Computed values

We ran binary-encounter-Bethe (BEB) theory on Hartree-Fock orbitals with an ωB97M-V threshold on gaseous MoF3Cl2 (name: dichlorotrifluoromolybdenum) (remark: not checked against measurements; its ionization threshold is unsure) and found that its total electron-impact ionization cross section at 12 eV is 0.102 Å², its total electron-impact ionization cross section at 15 eV is 0.608 Å² and its total electron-impact ionization cross section at 20 eV is 2.51 Å². We ran HSE06 on r2SCAN geometries on a Ga atom (bonded to 5 O; 2.52 Å from the defect) at interstitial H (charge -1; as H on metal; nearest metals Ga at 1.6 Å, Ga at 2.1 Å, Ga at 2.5 Å, Ga at 3.0 Å and Ga at 3.7 Å) in amorphous gallium zinc oxide with an atomic Ga:Zn ratio of 5:1 (remark: such values missed their lab check; a learned potential made the glass; usually not the lowest form at this charge; includes a lasting rearrangement of the glass) and found that its quadrupole coupling C_Q of ⁷¹Ga is -12.8 MHz. We ran HSE06 on r2SCAN geometries on an In atom (bonded to 5 O; 3.57 Å from the defect) at interstitial H (charge -1; as a hydroxyl; nearest metals Zn at 2.2 Å, Zn at 2.4 Å, Zn at 2.5 Å, In at 3.0 Å and In at 3.1 Å) in amorphous In-Ga-Zn oxide (In:Ga:Zn = 3:2:1) (remark: such values missed their lab check, which had only other elements; a learned potential made the glass; the structure isn't a minimum in HSE06; it may ionize in a larger cell; metals trap two of the electrons, and in HSE06 such forms are almost never as stable as charge +1) and found that its quadrupole coupling C_Q of ¹¹⁵In is -122 MHz. When an O vacancy with added 2 H near the interface of HfO2 on Ge(001) (0.4 Å into the amorphous HfO2 from interface 1, the upper (001) face of Ge against HfO2) is calculated with HSE (remark: one site in one model; includes a wider rearrangement of the stack; its rebonding leaves an atom further out short of a bond; not checked against measurements), the binding energy (positive if bound) relative to 2 free H atoms (charge -1 before and after) is 4.54 eV and the binding energy (positive if bound) relative to 2 free H atoms (charge -2 before and after) is 4.52 eV.